PBEsol on HSE06 geometries gives In_Zr in monoclinic ZrO2 in P2_1/c (charge +1, spin 1, about C1 symmetry, nucleus: Zr with 7 O at 2.08 to 2.21 Å, 3.75 Å from the atom with the most spin) (remark: a lower, rearranged state exists) a ⁹¹Zr quadrupole coupling constant CQ of -33.3 MHz and a spin-up minus spin-down electron count in the atom's Voronoi cell of -0.015 electrons.